DFT results

Task: estimate the GGA-PBE result for SrCaO2 (R-3m).
Answer: C13 51.51 GPa, C33 180.9 GPa and C44 62.67 GPa